- amorphous InGaZnO$_4$ with a low mass density of 5.53 g cm⁻³, Ga atom (bonded to 4 O at 1.84 to 1.85 Å), quenched structure 3, no defects: LAK on r²SCAN geometries (remark: such values missed their lab check; a learned potential made the glass) ⁷¹Ga C_Q 12.2 MHz